DFT results

| formula | system | method | remark | nearest-neighbour distance from the molecule's Si to surface O [Å] |
|---|---|---|---|---|
| amorphous Si$_{2}$N$_{2}$O surface model with NH$_{2}$, OH and NH groups at respective areal densities of 1.7, 3.4 and 3.4 nm⁻² | Si3H8 adsorbed, 1.18 nm² cell | r2SCAN+rVV10 | one patch of a glass that a learned potential made; the slab has a lower form | 3.11 |